Simulation summary

compound, symmetry, functional, result
niobium tungsten vanadium carbide NbW3VC5, "P3m1, No. 156", PET-OMat-S (machine-learned potential), wavenumber of the lowest-lying optical phonon at the Brillouin zone centre (negative if imaginary) 82.15 cm⁻¹
Pd6In3Hf2Ga, Cmmm, GGA-PBEsol, volume per atom 17 Å³/atom